{"formula": "amorphous InGaZnO4 quenched at 270 K/ps", "case": "Zn atom (bonded to 3 O; to 4 O without the defect; 3.05 Å from the defect) at an O vacancy holding one H (charge +1; as H on metal; the missing O was bonded to 2 In and 2 Zn; nearest metals In at 1.9 Å, In at 2.4 Å, Zn at 2.8 Å, Zn at 2.8 Å and Zn at 3.0 Å)", "xc": "r2SCAN", "remark": "such values missed their lab check; a learned potential made the glass", "⁶⁷Zn NQCC (C_Q) [MHz]": 55.2, "EFG asymmetry parameter η": 0.68}